Computed values

RuNiCuAl2 (100) surface (#107), 5.9-Å-thick slab by HSE06 => density of states N(E) averaged over approximately EF ± 0.2 eV 0.349 states/eV per atom